clean Si-Co-Si trilayer-terminated CoSi2(111), surface Si atom (bonded to 3 Co and 3 Si, and to O of the adsorbate; 0.1 Å below the adsorbate-free surface's top heavy atom) beside intact adsorbed iPrOH, adsorbed at a surface density of 0.91 × 10¹⁴ per cm² by RPBE ΔSCF on r2SCAN+rVV10 geometries (remark: its lab check passed, but had no case like this) → Si 2p3/2 core-level binding energy (CLBE, Fermi-level reference, aligned to one measured peak) 99.74 eV, Si 2p3/2 chemical shift referenced to the substrate's own Si 2p3/2 line 0.25 eV
OH-terminated amorphous SiO2 (4.1 OH nm⁻²), Si atom (in Cl2HSi; bonded to H and 2 Cl, and to O of the surface) of the adsorbed product of the step O-H* + SiHCl3 → O-SiHCl2* + HCl, adsorbed at a surface density of 0.69 × 10¹⁴ per cm² by r2SCAN ΔSCF on r2SCAN+rVV10 geometries (remark: its lab check passed, but had no case like this; one small patch, and a learned potential made the glass; the surface is metastable, as it has a lower form; the product may have lower forms) → Si 2p3/2 core-electron binding energy (CEBE) from the adsorbate-free substrate's vacuum level on a scale anchored to one measured line 109.06 eV, Si 2p3/2 chemical shift referenced to the substrate's own Si 2p3/2 line 0.20 eV, Si 2p3/2 initial-state shift vs. the substrate line 0.28 eV, final-state contribution to the Si 2p3/2 core-level shift relative to the substrate peak -0.08 eV
H–Si(100)(2×1) with one Si–H bond per dimer atom, surface Si atom (bonded to H and 2 Si, and to C of the adsorbate; 0.1 Å above the adsorbate-free surface's top heavy atom) beside reacted ZnMe2 (split into CH3Zn (on Si) and CH3 (on Si)), adsorbed at a surface density of 0.85 × 10¹⁴ per cm² by HSE06 ΔSCF on r2SCAN+rVV10 geometries (remark: its lab check passed, but had no case like this; other products may be lower) → Si 2p3/2 core-electron binding energy (CEBE) from the adsorbate-free substrate's vacuum level on a scale anchored to one measured line 104.41 eV, Si 2p3/2 chemical shift referenced to the substrate's own Si 2p3/2 line 0.50 eV
clean NiSi(010) (Pnma setting, b the shortest axis), surface Si atom (bonded to 4 Ni and Si, and to C of the adsorbate; level with the adsorbate-free surface's top heavy atom) beside intact adsorbed acetylacetone (enol), adsorbed at a surface density of 0.89 × 10¹⁴ per cm² by r2SCAN ΔSCF on r2SCAN+rVV10 geometries (remark: its lab check passed, but had no case like this; the thin slab distorts; the surface is metastable, as it has a lower form) → Si 2p3/2 core-level binding energy (CLBE, Fermi-level reference, aligned to one measured peak) 99.38 eV, Si 2p3/2 chemical shift referenced to the substrate's own Si 2p3/2 line -0.18 eV, Si 2p3/2 initial-state shift vs. the substrate line -0.16 eV, final-state contribution to the Si 2p3/2 core-level shift relative to the substrate peak -0.02 eV
clean Ru(0001), Si atom (bonded to 4 Cl) of intact adsorbed SiCl4, adsorbed at a surface density of 0.99 × 10¹⁴ per cm² by RPBE ΔSCF on r2SCAN+rVV10 geometries (remark: its lab check passed, but had no case like this; at best metastable, as a reacted form is lower) → Si 2p3/2 core-level binding energy (CLBE, Fermi-level reference, aligned to one measured peak) 103.02 eV
TiN(111), with a full layer of O in the places of the next N, and H on one O in three, Si atom (in C6H19N2Si, which has no bond to the surface; bonded to 2 N and 2 C) of reacted SiMe2(NMe2)2 (turned into C6H19N2Si (with H from the slab, with no bond to the surface)), coverage 1.08 per nm² by PBEsol ΔSCF on r2SCAN+rVV10 geometries (remark: its lab check passed, but had no case like this; an idealized termination; other products may be lower; the hole is probably overscreened in this small cell; a charge-transfer final state, so the main line may lie higher) → Si 2p3/2 core-level binding energy (CLBE, Fermi-level reference, aligned to one measured peak) 103.14 eV
pristine C54 TiSi2(001), Si atom (in Cl3Si; bonded to 3 Cl, and to Si of the surface) of reacted SiCl4 (split into Cl3Si (on Si and Ti) and Cl (on Ti)), adsorbed at a surface density of 0.64 × 10¹⁴ per cm² by r2SCAN ΔSCF on r2SCAN+rVV10 geometries (remark: its lab check passed, but had no case like this; the thin slab distorts; the surface is metastable, as it has a lower form; other products may be lower) → Si 2p3/2 core-level binding energy (CLBE, Fermi-level reference, aligned to one measured peak) 102.13 eV, Si 2p3/2 chemical shift referenced to the substrate's own Si 2p3/2 line 3.16 eV, Si 2p3/2 initial-state shift vs. the substrate line 2.67 eV, final-state contribution to the Si 2p3/2 core-level shift relative to the substrate peak 0.49 eV
pristine (0001) facet of β-phase Si3N4, surface Si atom (bonded to 3 N, and to C of the adsorbate; 0.2 Å below the adsorbate-free surface's top heavy atom; one of 2 alike) beside reacted AlMe2Cl (split into Al (on N), 2 × CH3 (on Si) and Cl (on Si)), adsorbed at a surface density of 0.67 × 10¹⁴ per cm² by r2SCAN ΔSCF on r2SCAN+rVV10 geometries (remark: its lab check passed, but had no case like this; the surface is metastable, as it has a lower form; other products may be lower) → Si 2p3/2 core-electron binding energy (CEBE) from the adsorbate-free substrate's vacuum level on a scale anchored to one measured line 106.95 eV, Si 2p3/2 chemical shift referenced to the substrate's own Si 2p3/2 line 0.14 eV, Si 2p3/2 initial-state shift vs. the substrate line 0.09 eV, final-state contribution to the Si 2p3/2 core-level shift relative to the substrate peak 0.05 eV
Si0.5Ge0.5(100)-(2×1), with one H on each dimer atom, surface Si atom (bonded to Si and 2 Ge, and to Ru of the adsorbate; 0.2 Å above the adsorbate-free surface's top heavy atom) beside reacted (benzene)(1,3-cyclohexadiene)ruthenium (turned into C12H15Ru (with H from the slab, on Si)), coverage 0.82 per nm² by r2SCAN ΔSCF on r2SCAN+rVV10 geometries (remark: its lab check passed, but had no case like this; one random arrangement of the alloy; other products may be lower) → Si 2p3/2 core-electron binding energy (CEBE) from the adsorbate-free substrate's vacuum level on a scale anchored to one measured line 104.10 eV, Si 2p3/2 chemical shift referenced to the substrate's own Si 2p3/2 line 0.15 eV, Si 2p3/2 initial-state shift vs. the substrate line 0.11 eV, final-state contribution to the Si 2p3/2 core-level shift relative to the substrate peak 0.04 eV
pristine (010) facet of β-phase Ga2O3, Si atom (in C3H9Si; bonded to 3 C, and to O of the surface) of the adsorbed product of the step SiMe3(NMe2) → SiMe3* + NMe2*, adsorbed at a surface density of 0.73 × 10¹⁴ per cm² by r2SCAN ΔSCF on r2SCAN+rVV10 geometries (remark: its lab check passed, but had no case like this; the surface is metastable, as it has a lower form; the product may have lower forms) → Si 2p3/2 core-electron binding energy (CEBE) from the adsorbate-free substrate's vacuum level on a scale anchored to one measured line 106.91 eV
clean RuAl(110), Si atom (bonded to 2 H, and to 2 Ru and 2 Al of the surface) of intact adsorbed SiH3, adsorbed at a surface density of 1.00 × 10¹⁴ per cm² by RPBE ΔSCF on r2SCAN+rVV10 geometries (remark: its lab check passed, but had no case like this; partly dissociated, with a bond stretched by over 18%; at best metastable, as a reacted form is lower) → Si 2p3/2 core-level binding energy (CLBE, Fermi-level reference, aligned to one measured peak) 99.49 eV
Ir(111), with a quarter layer of O in fcc hollows (2×2), Si atom (in C4H12NSi; bonded to N and 2 C, and to O of the surface) of reacted SiMe3(NMe2) (split into C4H12NSi (on Ir and O) and CH3 (on O)), coverage 0.98 per nm² by RPBE ΔSCF on r2SCAN+rVV10 geometries (remark: its lab check passed, but had no case like this; other products may be lower) → Si 2p3/2 core-level binding energy (CLBE, Fermi-level reference, aligned to one measured peak) 101.65 eV